Calculated properties

We ran r2SCAN on HSE06 geometries on an As<sub>Si</sub>-S<sub>O</sub> pair in α-quartz silica (charge 0, spin 1/2, about C1 symmetry, nucleus: O with 2 Si at 1.62 Å, 2.94 Å from the atom with the most spin) (remark: in a test radical the isotropic part was over 25% off the all-electron value) and found that its ¹⁷O isotropic hyperfine coupling constant is -6.96 MHz and its anisotropic ¹⁷O hyperfine coupling constant b (A∥ = a + 2b) is -1.78 MHz.
We ran PBEsol on HSE06 geometries on a B<sub>Mg</sub>-Ga<sub>Mg</sub> pair in magnesium oxide (MgO) (space group Fm-3m) (charge +1, spin 1/2, about Cs symmetry, nucleus: O with 1 B at 1.53 Å and 5 Mg at 2.09 to 2.40 Å, 1.53 Å from the atom with the most spin, mean of 2 alike) (remark: this charge is never the stable one) and found that its ¹⁷O isotropic hyperfine coupling constant is -70.6 MHz, its anisotropic ¹⁷O hyperfine coupling constant b (A∥ = a + 2b) is -4.77 MHz, its C<sub>Q</sub>(¹⁷O) is -4.22 MHz and its spin density integrated over the atom's Voronoi cell is 0.039 electrons.
We ran r2SCAN on HSE06 geometries on an Al<sub>Si</sub>-F<sub>O</sub> pair in zircon-type ZrSiO<sub>4</sub> (charge -1, spin 1/2, about Cs symmetry, nucleus: O with 1 Si at 1.62 Å and 2 Zr at 2.14 to 2.27 Å, 2.27 Å from the atom with the most spin) (remark: in a test radical the isotropic part was over 25% off the all-electron value) and found that its ¹⁷O isotropic hyperfine coupling constant is 0.83 MHz and its anisotropic ¹⁷O hyperfine coupling constant b (A∥ = a + 2b) is -0.36 MHz.
We ran HSE06 on a C<sub>O</sub>-Zn<sub>Al</sub> pair in alpha-aluminum oxide (charge +2, spin 1/2, about C1 symmetry, nucleus: O with 1 C at 1.42 Å and 3 Al at 1.90 to 2.16 Å, 1.42 Å from the atom with the most spin) and found that its ¹⁷O isotropic hyperfine coupling constant is -9.45 MHz, its anisotropic ¹⁷O hyperfine coupling constant b (A∥ = a + 2b) is -13.9 MHz, its C<sub>Q</sub>(¹⁷O) is -7.77 MHz, its EFG asymmetry (V<sub>xx</sub> − V<sub>yy</sub>)/V<sub>zz</sub> is 0.46, its spin density integrated over the atom's Voronoi cell is 0.073 electrons and its s-projected spin magnetization within the atom's PAW sphere is 0.001 electrons.
When a Ge<sub>Zr</sub>-Si<sub>Zr</sub> pair in monoclinic zirconium dioxide (space group P2<sub>1</sub>/c) (charge +1, spin 1/2, about C1 symmetry, nucleus: O with 3 Zr at 2.12 to 2.25 Å and 1 O at 2.14 Å, with the most spin) is calculated with r2SCAN on HSE06 geometries (remark: in a test radical the isotropic part was over 25% off the all-electron value), the ¹⁷O isotropic hyperfine coupling constant is -104 MHz and the anisotropic ¹⁷O hyperfine coupling constant b (A∥ = a + 2b) is -87.3 MHz.
We ran PBEsol on HSE06 geometries on a Cu<sub>Zn</sub>-Li<sub>Zn</sub> pair in B4 zinc oxide (charge 0, spin 1, about Cs symmetry, nucleus: O with 1 Cu at 1.92 Å and 3 Zn at 1.98 to 2.00 Å, 1.92 Å from the atom with the most spin) and found that its ¹⁷O isotropic hyperfine coupling constant is -3.80 MHz, its anisotropic ¹⁷O hyperfine coupling constant b (A∥ = a + 2b) is 4.44 MHz, its C<sub>Q</sub>(¹⁷O) is 1.30 MHz and its spin density integrated over the atom's Voronoi cell is 0.110 electrons.
We ran DD-PBE0 on HSE06 geometries on a K<sub>Ga</sub> center in monoclinic gallium(III) oxide (charge +2, spin 2, on the Ga site with 4 O at a mean 1.84 Å, about C1 symmetry, nucleus: O with 3 Ga at 1.86 to 2.01 Å, 5.29 Å from the atom with the most spin) (remark: a lower, rearranged state exists; the ground state is unsure) and found that its ¹⁷O isotropic hyperfine coupling constant is -12.3 MHz, its anisotropic ¹⁷O hyperfine coupling constant b (A∥ = a + 2b) is -14.9 MHz, its C<sub>Q</sub>(¹⁷O) is 3.01 MHz and its spin density integrated over the atom's Voronoi cell is 0.355 electrons.
When an Y<sub>Hf</sub>-H<sub>i</sub> pair in hafnon (hafnium silicate) (charge -1, spin 1/2, about C1 symmetry, nucleus: O with 1 Si at 1.62 Å, 1 Hf at 2.14 Å and 1 Y at 2.25 Å, 1.99 Å from the atom with the most spin) is calculated with PBEsol on HSE06 geometries (remark: this charge is never the stable one), the ¹⁷O isotropic hyperfine coupling constant is -54.0 MHz, the anisotropic ¹⁷O hyperfine coupling constant b (A∥ = a + 2b) is -12.2 MHz, the C<sub>Q</sub>(¹⁷O) is -2.60 MHz and the spin density integrated over the atom's Voronoi cell is 0.074 electrons.
When an Al<sub>Hf</sub>-Si<sub>Hf</sub> pair in hafnia (HfO<sub>2</sub>) (space group Pca2<sub>1</sub>) (charge 0, spin 1/2, about C1 symmetry, nucleus: O with 1 Si at 1.67 Å and 2 Hf at 2.22 to 2.33 Å, 2.67 Å from the atom with the most spin) is calculated with r2SCAN on HSE06 geometries (remark: a lower, rearranged state exists; the electron may be partly the host's own; in a test radical the isotropic part was over 25% off the all-electron value), the ¹⁷O isotropic hyperfine coupling constant is -2.79 MHz and the anisotropic ¹⁷O hyperfine coupling constant b (A∥ = a + 2b) is -3.57 MHz.
When an Y<sub>Ge</sub>-Y<sub>Ge</sub> pair in hexagonal germania (charge -1, spin 1/2, about C1 symmetry, nucleus: O with 2 Ge at 1.77 to 1.93 Å and 1 Y at 2.37 Å, part of the defect, 2.42 Å from the atom with the most spin) is calculated with PBEsol on HSE06 geometries (remark: this charge is never the stable one), the ¹⁷O isotropic hyperfine coupling constant is -3.57 MHz, the anisotropic ¹⁷O hyperfine coupling constant b (A∥ = a + 2b) is -13.3 MHz and the spin density integrated over the atom's Voronoi cell is 0.076 electrons.
We ran HSE06 on a Sr<sub>Hf</sub>-Ta<sub>Hf</sub> pair in ordered Hf<sub>0.5</sub>Zr<sub>0.5</sub>O<sub>2</sub> (space group Pc) (polar orthorhombic phase, Hf and Zr in alternate (001) planes, charge 0, spin 1/2, about C1 symmetry, nucleus: O with 1 O at 2.08 Å, 2 Zr at 2.20 to 2.33 Å and 2 Hf at 2.21 to 2.24 Å, 2.08 Å from the atom with the most spin) (remark: this charge is never the stable one) and found that its ¹⁷O isotropic hyperfine coupling constant is -74.7 MHz, its anisotropic ¹⁷O hyperfine coupling constant b (A∥ = a + 2b) is -59.0 MHz, its C<sub>Q</sub>(¹⁷O) is -5.41 MHz, its EFG asymmetry (V<sub>xx</sub> − V<sub>yy</sub>)/V<sub>zz</sub> is 0.31, its spin density integrated over the atom's Voronoi cell is 0.357 electrons and its s-projected spin magnetization within the atom's PAW sphere is 0.011 electrons.
We ran DD-PBE0 on HSE06 geometries on Hf on La's site next to a vacancy of O in hexagonal La2O3 (space group P-3m1) (charge -3, spin 1, on the O site with 4 La at a mean 2.39 Å, about Cs symmetry, nucleus: O with 4 La at 2.35 to 2.48 Å, 5.91 Å from the atom with the most spin) (remark: the ground state is unsure) and found that its ¹⁷O isotropic hyperfine coupling constant is -3.31 MHz, its anisotropic ¹⁷O hyperfine coupling constant b (A∥ = a + 2b) is -0.30 MHz, its C<sub>Q</sub>(¹⁷O) is -0.67 MHz and its spin density integrated over the atom's Voronoi cell is 0.006 electrons.